Simulation summary

ZnPtSr in Pnma, #62
functional: r2SCAN meta-GGA
net moment: 0.00 μB/atom